First-principles data

[DD-r2SCAN] monoclinic HfO2 in P21/c, V_{O}–H_{i} pair, 3-coordinate O site, mean O–Hf bond length 2.08 Å, spin-only moments 0 μB (charge +3) and 1 μB (charge +2) (remark: one charge is never the lowest (negative U); the pair isn't bound at some charges; such barriers missed their lab check, and real ones can be far lower): Marcus electron-capture barrier, q = +3 = 0.34 eV
[r²SCAN] beta-Ga2O3, C_{O}–V_{O} pair, O sites with 3 Ga ligands, mean bond length 1.91 Å, and 4 Ga ligands, mean bond length 2.01 Å, net spin moment 1 μB when the charge is +1 and 0 μB when it is 0, metastable geometry at charge 0 (remark: one charge is never the lowest (negative U); a lower electronic state was found; the host also self-traps holes; such barriers missed their lab check, and real ones can be far lower): Marcus activation energy for hole capture by the defect in charge state 0 = 0.63 eV
[HISS] zinc blende GaAs, O_{As}–V_{As} pair, spin-polarized, total moment 1 μB at charge state +1 and 0 μB at charge state 0, not the lowest-energy structure but a metastable one at charge state +1 (remark: one charge is never the lowest (negative U); other motions may carry the capture; one vibration describes it poorly; from an extrapolated curve; such barriers missed their lab check, and real ones can be far lower): Marcus electron-capture barrier, q = +1 = 0.17 eV
[HISS] C in Fd-3m, Zr on C's site, net spin 1 μB at charge +1 and 0 μB at charge 0 (remark: such barriers missed their lab check, and real ones can be far lower): Marcus activation energy for hole capture by the defect in charge state 0 = 0.18 eV
[DD-r2SCAN] 3C-SiC, point defect Mg_{Si}, spin state with total moment 3 μB for defect charge +1 and 2 μB for defect charge 0 (remark: such barriers missed their lab check, and real ones can be far lower): Marcus electron-capture barrier, q = +1 = 1.93 eV, Marcus activation energy for hole capture by the defect in charge state 0 = 0.05 eV
[HSE] wurtzite GaN in P63mc, point defect Ta_{i}, spin-polarized, total moment 1 μB at charge state +2 and 0 μB at charge state +1, not the lowest-energy structure but a metastable one at charge state +1 (remark: the same atoms are lower as another defect; a lower electronic state was found; the carrier changes its orbital on the way; such barriers missed their lab check, and real ones can be far lower): Marcus electron-capture barrier, q = +2 = 0.14 eV, Marcus activation energy for hole capture by the defect in charge state +1 = 2.25 eV
[HISS] Si-I, point defect Pt_{i}, spin state with total moment 1 μB for defect charge +1 and 0 μB for defect charge 0 (remark: from an extrapolated curve; such barriers missed their lab check, and real ones can be far lower): Marcus electron-capture barrier, q = +1 = 1.92 eV, classical activation energy for hole capture at charge 0, from the CC diagram = 0.00 eV, Marcus activation energy for hole capture by the defect in charge state 0 = 0.00 eV
[HSE] zinc blende ZnSe, point defect Ge_{Zn}, spin state with total moment 1 μB for defect charge +1 and 0 μB for defect charge 0 (remark: such barriers missed their lab check, and real ones can be far lower): Marcus electron-capture barrier, q = +1 = 0.27 eV, classical activation energy for hole capture at charge 0, from the CC diagram = 0.67 eV, Marcus activation energy for hole capture by the defect in charge state 0 = 0.44 eV
[DD-r2SCAN] beta-Si3N4 in P63/m, Hf on Si's site next to a vacancy of N, on the N site with 3 Si neighbours at a mean 1.73 Å, net spin 1 μB at charge +2 and 0 μB at charge +1 (remark: one charge is never the lowest (negative U); one vibration describes it poorly; from an extrapolated curve; such barriers missed their lab check, and real ones can be far lower): Marcus activation energy for hole capture by the defect in charge state +1 = 0.10 eV
[HISS] 2H-AlN, Zn_{Al}–H_{i} pair, spin-polarized, total moment 0 μB at charge state 0 and 1 μB at charge state -1, not the lowest-energy structure but a metastable one at charge state 0 (remark: one charge is never the lowest (negative U); other motions may carry the capture; one vibration describes it poorly; the carrier changes its orbital on the way; from an extrapolated curve; such barriers missed their lab check, and real ones can be far lower): Marcus activation energy for hole capture by the defect in charge state -1 = 0.03 eV
[DD-r2SCAN] monoclinic ZrO2 in P21/c, interstitial C, net spin 0 μB at charge +4 and 1 μB at charge +3, in a metastable form at charge +3 (remark: one charge is never the lowest (negative U); such barriers missed their lab check, and real ones can be far lower): Marcus electron-capture barrier, q = +4 = 0.06 eV
[HISS] sapphire (Al2O3), point defect Re_{Al}, spin state with total moment 3 μB for defect charge +1 and 2 μB for defect charge 0 (remark: such barriers missed their lab check, and real ones can be far lower): Marcus electron-capture barrier, q = +1 = 1.95 eV